Relaxed structures from a DFT study of interstitial O in HfZrO4 (Pc); polar orthorhombic phase, Hf and Zr in alternate (001) planes

They can include metastable forms, forms that only their symmetry keeps from distorting, and reference structures, such as a clean host or a free molecule. Many lattices were held, and may come from another functional. Learned potentials proposed many of the starting structures, and made any amorphous part.

A supercell with the defect (16 Hf, 65 O and 16 Zr atoms, charge -2), relaxed in r2SCAN:
97
Lattice="10.5309 0 -0.0159 -0.0154 5.0511 10.1562 5.2654 -10.1022 -0.008" pbc="T T T"
Hf 5.427 -8.935 0.005
Hf 10.745 -8.938 0.03
Hf 13.339 -6.212 -0.007
Hf 5.419 -3.873 -0.005
Hf 10.732 -3.853 -0.005
O 6.672 -5.253 1.226
O 1.411 -0.203 1.246
O 9.272 0.222 1.231
O 11.955 -5.232 1.262
O 4.04 -4.854 1.267
O 9.321 -4.846 1.28
O 6.68 -0.202 1.252
O 4.052 0.181 1.268
O 8.564 -2.173 1.732
O 13.827 -7.187 1.824
O 5.931 -2.893 1.77
O 11.237 -2.877 1.791
O 3.292 -2.162 1.83
O 5.877 -7.989 1.91
O 11.207 -7.968 1.895
O 8.548 -7.183 1.892
Zr 10.371 -1.157 2.436
Zr 5.094 -6.236 2.546
Zr 7.734 -3.882 2.497
Zr 5.096 -1.212 2.543
Zr 2.461 1.198 2.532
Zr 7.727 1.192 2.526
Zr 10.356 -6.221 2.551
Zr 12.96 -3.861 2.58
O 6.474 -5.248 3.802
O 11.701 -5.223 3.835
O 3.841 -4.863 3.833
O 1.218 -0.197 3.796
O 6.479 -0.175 3.777
O 3.844 0.18 3.809
O 9.126 0.207 3.787
O 9.063 -4.845 3.853
O 9.831 -2.18 4.096
O 7.063 -2.799 4.198
O 9.801 -7.262 4.36
O 15.072 -7.232 4.381
O 12.39 -2.867 4.44
O 4.504 -2.208 4.373
O 1.907 2.16 4.408
O 7.186 2.185 4.385
Hf 8.106 -1.221 4.971
Hf 5.439 1.158 5.044
Hf 8.078 -6.241 5.115
Hf 13.313 -6.215 5.086
Hf 5.462 -3.894 5.07
Hf 2.78 -1.169 5.071
Hf 10.696 1.152 5.055
Hf 10.544 -3.771 5.183
O 8.852 -2.74 6.145
O 6.717 -5.196 6.321
O 9.423 -5.095 6.342
O 14.608 -4.866 6.324
O 6.685 -0.242 6.276
O 11.927 -0.2 6.307
O 9.295 0.09 6.311
O 4.05 0.184 6.325
O 11.991 -5.212 6.353
O 5.977 -2.863 6.899
O 3.319 -2.151 6.912
O 5.96 2.123 6.863
O 11.184 2.149 6.88
O 3.304 2.822 6.93
O 8.579 2.861 6.91
O 11.206 -2.892 7.044
Zr 10.424 -6.291 7.632
Zr 15.668 -6.22 7.593
Zr 13.019 -3.863 7.612
Zr 5.108 -1.155 7.599
Zr 2.439 1.147 7.602
Zr 7.743 1.105 7.593
Zr 7.791 -3.68 7.691
Zr 10.253 -1.219 7.717
O 8.252 -1.666 8.077
O 6.518 -5.214 8.862
O 11.775 -5.237 8.888
O 9.165 -4.782 8.895
O 14.408 -4.846 8.856
O 11.748 -0.211 8.881
O 6.426 -0.119 8.882
O 3.83 0.197 8.891
O 9.197 0.397 8.946
O 1.907 2.203 9.432
O 7.139 2.218 9.396
O 12.507 -2.905 9.511
O 4.572 -2.161 9.457
O 4.52 2.89 9.468
O 9.859 2.953 9.483
O 7.19 -2.988 9.741
O 9.985 -2.076 9.732
Hf 8.099 -1.18 10.11
Hf 2.796 3.917 10.129
Hf 8.06 3.875 10.108

A supercell with the defect (16 Hf, 65 O and 16 Zr atoms, charge -2), relaxed in HSE06:
97
Lattice="10.5309 0 -0.0159 -0.0154 5.0511 10.1562 5.2654 -10.1022 -0.008" pbc="T T T"
Hf 5.42 -8.927 0.019
Hf 10.743 -8.937 0.04
Hf 13.336 -6.214 0.003
Hf 5.419 -3.868 0.002
Hf 10.726 -3.844 0.003
O 6.686 -5.238 1.226
O 9.283 0.208 1.246
O 11.966 -5.218 1.268
O 4.054 -4.867 1.271
O 9.331 -4.859 1.287
O 1.42 -0.187 1.257
O 6.693 -0.188 1.259
O 4.063 0.168 1.27
O 8.576 -2.191 1.72
O 13.838 -7.206 1.807
O 5.942 -2.875 1.753
O 11.243 -2.86 1.784
O 3.301 -2.178 1.815
O 5.889 -7.969 1.897
O 11.221 -7.951 1.878
O 8.559 -7.204 1.866
Zr 7.731 -3.883 2.499
Zr 10.368 -1.16 2.453
Zr 2.456 1.207 2.547
Zr 7.723 1.193 2.54
Zr 5.088 -6.237 2.554
Zr 10.351 -6.225 2.559
Zr 12.954 -3.857 2.59
Zr 5.091 -1.217 2.551
O 6.451 -5.232 3.8
O 11.682 -5.211 3.837
O 3.821 -4.876 3.835
O 9.042 -4.862 3.844
O 1.197 -0.183 3.803
O 6.458 -0.162 3.778
O 3.824 0.164 3.809
O 9.104 0.191 3.799
O 9.817 -2.19 4.099
O 7.056 -2.789 4.183
O 9.787 -7.282 4.331
O 12.44 -7.903 4.361
O 15.061 -7.245 4.361
O 12.383 -2.851 4.415
O 4.496 -2.22 4.355
O 1.896 2.173 4.392
Hf 8.103 -1.24 4.992
Hf 8.083 -6.244 5.127
Hf 13.315 -6.221 5.098
Hf 5.463 -3.89 5.078
Hf 2.779 -1.173 5.079
Hf 5.438 1.163 5.051
Hf 10.693 1.158 5.066
Hf 10.544 -3.77 5.188
O 8.833 -2.775 6.149
O 6.74 -5.176 6.328
O 9.473 -5.137 6.311
O 14.631 -4.879 6.331
O 6.696 -0.224 6.281
O 11.949 -0.176 6.312
O 9.311 0.075 6.323
O 4.063 0.176 6.331
O 12.022 -5.196 6.366
O 5.975 2.142 6.848
O 5.981 -2.839 6.886
O 3.328 -2.163 6.895
O 0.668 2.172 6.883
O 3.317 2.807 6.918
O 8.595 2.843 6.894
O 11.214 -2.869 7.018
Zr 15.667 -6.22 7.607
Zr 13.018 -3.853 7.625
Zr 5.101 -1.15 7.607
Zr 7.745 1.107 7.599
Zr 2.439 1.157 7.613
Zr 5.167 3.808 7.647
Zr 7.766 -3.661 7.713
Zr 10.26 -1.216 7.734
O 8.262 -1.658 8.074
O 6.498 -5.198 8.871
O 11.762 -5.226 8.893
O 14.391 -4.853 8.863
O 9.147 -4.788 8.885
O 11.734 -0.194 8.886
O 6.414 -0.106 8.876
O 3.816 0.188 8.893
O 9.189 0.397 8.955
O 4.559 -2.17 9.438
O 1.894 2.219 9.418
O 7.13 2.232 9.374
O 12.493 -2.889 9.489
O 4.509 2.881 9.453
O 9.848 2.948 9.467
O 7.165 -2.967 9.713
O 9.98 -2.087 9.716
Hf 8.104 -1.183 10.108
Hf 2.795 3.915 10.137
Hf 8.057 3.871 10.119

A supercell with the defect (16 Hf, 65 O and 16 Zr atoms, charge -2), relaxed in PBEsol:
97
Lattice="10.5309 0 -0.0159 -0.0154 5.0511 10.1562 5.2654 -10.1022 -0.008" pbc="T T T"
Hf 5.427 -8.936 0.005
Hf 10.745 -8.941 0.027
Hf 13.336 -6.215 -0.009
Hf 5.417 -3.87 0.001
Hf 10.735 -3.858 -0.008
O 6.672 -5.251 1.238
O 9.272 0.219 1.239
O 11.954 -5.233 1.269
O 4.038 -4.856 1.276
O 9.321 -4.849 1.288
O 1.412 -0.202 1.254
O 6.678 -0.203 1.258
O 4.05 0.18 1.274
O 8.567 -2.177 1.734
O 13.832 -7.194 1.82
O 5.937 -2.89 1.778
O 11.24 -2.874 1.789
O 3.296 -2.167 1.825
O 5.885 -7.983 1.903
O 11.211 -7.963 1.888
O 8.556 -7.191 1.885
Zr 10.368 -1.157 2.435
Zr 5.091 -6.235 2.545
Zr 7.734 -3.883 2.503
Zr 5.09 -1.209 2.54
Zr 2.459 1.196 2.532
Zr 7.724 1.189 2.523
Zr 10.353 -6.221 2.554
Zr 12.956 -3.863 2.581
O 6.473 -5.251 3.808
O 11.701 -5.224 3.84
O 3.84 -4.864 3.837
O 1.217 -0.199 3.798
O 6.48 -0.181 3.78
O 3.843 0.18 3.812
O 9.126 0.206 3.789
O 9.064 -4.848 3.857
O 9.831 -2.181 4.097
O 7.079 -2.812 4.215
O 9.802 -7.26 4.357
O 15.072 -7.231 4.374
O 12.393 -2.869 4.431
O 4.509 -2.205 4.365
O 1.909 2.158 4.399
O 7.186 2.181 4.376
Hf 8.112 -1.217 4.974
Hf 5.44 1.156 5.044
Hf 8.077 -6.241 5.118
Hf 13.314 -6.22 5.086
Hf 5.463 -3.896 5.071
Hf 2.783 -1.17 5.071
Hf 10.699 1.152 5.053
Hf 10.551 -3.77 5.187
O 8.884 -2.717 6.174
O 6.717 -5.193 6.333
O 9.415 -5.085 6.349
O 14.607 -4.87 6.332
O 6.681 -0.239 6.283
O 11.928 -0.199 6.311
O 9.291 0.098 6.317
O 4.049 0.183 6.334
O 11.987 -5.215 6.36
O 5.98 -2.861 6.897
O 3.327 -2.157 6.906
O 5.965 2.126 6.86
O 0.662 2.156 6.888
O 3.312 2.817 6.927
O 8.582 2.855 6.909
O 11.225 -2.888 7.039
Zr 10.421 -6.292 7.628
Zr 15.664 -6.222 7.594
Zr 13.02 -3.867 7.611
Zr 5.105 -1.155 7.601
Zr 2.434 1.141 7.602
Zr 7.738 1.1 7.596
Zr 7.784 -3.677 7.696
Zr 10.233 -1.232 7.709
O 8.23 -1.655 8.077
O 6.513 -5.215 8.868
O 11.772 -5.241 8.89
O 14.406 -4.85 8.862
O 9.16 -4.786 8.898
O 11.741 -0.216 8.88
O 6.419 -0.119 8.89
O 3.826 0.196 8.896
O 9.19 0.392 8.951
O 4.57 -2.162 9.45
O 1.906 2.2 9.424
O 7.139 2.213 9.395
O 12.507 -2.91 9.505
O 4.522 2.892 9.464
O 9.858 2.949 9.476
O 7.191 -2.99 9.73
O 9.978 -2.083 9.712
Hf 8.098 -1.176 10.114
Hf 2.795 3.915 10.127
Hf 8.061 3.872 10.108

A supercell with the defect (16 Hf, 65 O and 16 Zr atoms, charge -2), relaxed in RPBE:
97
Lattice="10.5309 0 -0.0159 -0.0154 5.0511 10.1562 5.2654 -10.1022 -0.008" pbc="T T T"
Hf 5.431 -8.937 -0.006
Hf 10.745 -8.938 0.016
Hf 13.337 -6.213 -0.019
O 6.651 -5.269 1.231
O 1.397 -0.221 1.24
O 6.662 -0.218 1.246
O 9.257 0.235 1.222
O 11.941 -5.248 1.258
O 4.02 -4.84 1.266
O 9.304 -4.833 1.275
O 4.037 0.195 1.264
O 13.815 -7.174 1.848
O 5.92 -2.907 1.794
O 11.229 -2.893 1.805
O 3.283 -2.153 1.849
O 8.552 -2.161 1.753
O 5.865 -8.002 1.932
O 11.19 -7.98 1.916
O 8.536 -7.165 1.93
Zr 10.367 -1.157 2.418
Zr 5.091 -6.233 2.538
Zr 10.355 -6.216 2.543
Zr 7.729 -3.886 2.491
Zr 5.09 -1.206 2.53
Zr 2.458 1.191 2.515
Zr 7.722 1.189 2.51
Zr 12.96 -3.869 2.568
O 6.492 -5.268 3.797
O 11.722 -5.243 3.824
O 3.859 -4.846 3.823
O 9.083 -4.828 3.849
O 1.234 -0.214 3.781
O 6.492 -0.193 3.768
O 3.856 0.197 3.797
O 9.14 0.226 3.77
O 9.858 -2.159 4.103
O 7.086 -2.821 4.216
O 9.826 -7.236 4.384
O 15.092 -7.208 4.402
O 4.524 -2.185 4.388
O 1.929 2.134 4.424
O 7.208 2.159 4.4
O 12.41 -2.894 4.459
Hf 8.112 -1.208 4.954
Hf 10.698 1.148 5.042
Hf 5.44 1.154 5.035
Hf 8.076 -6.244 5.102
Hf 13.312 -6.215 5.073
Hf 5.464 -3.895 5.062
Hf 2.779 -1.169 5.061
Hf 10.549 -3.771 5.181
O 8.881 -2.709 6.157
O 6.698 -5.213 6.319
O 11.963 -5.226 6.344
O 14.587 -4.854 6.319
O 6.672 -0.258 6.276
O 11.902 -0.225 6.304
O 9.276 0.108 6.306
O 4.033 0.194 6.321
O 9.383 -5.066 6.36
O 5.97 -2.882 6.923
O 3.311 -2.142 6.935
O 5.948 2.11 6.883
O 11.173 2.135 6.896
O 3.294 2.832 6.95
O 8.565 2.877 6.934
O 11.206 -2.909 7.079
Zr 10.415 -6.288 7.619
Zr 15.666 -6.217 7.577
Zr 13.02 -3.873 7.599
Zr 5.109 -1.155 7.59
Zr 2.433 1.135 7.587
Zr 7.739 1.107 7.585
Zr 7.802 -3.695 7.677
Zr 10.233 -1.228 7.702
O 8.233 -1.68 8.082
O 6.532 -5.229 8.847
O 14.423 -4.837 8.843
O 11.785 -5.255 8.875
O 9.178 -4.772 8.889
O 11.756 -0.231 8.867
O 6.43 -0.13 8.881
O 3.838 0.209 8.881
O 9.2 0.4 8.928
O 1.929 2.178 9.442
O 7.157 2.193 9.419
O 12.531 -2.933 9.533
O 4.596 -2.141 9.476
O 4.541 2.911 9.481
O 9.879 2.966 9.496
O 9.998 -2.055 9.748
O 7.225 -3.021 9.778
Hf 8.091 -1.18 10.116
Hf 5.4 1.178 10.146
Hf 10.722 1.191 10.139
Hf 2.794 3.915 10.117
Hf 8.062 3.873 10.098
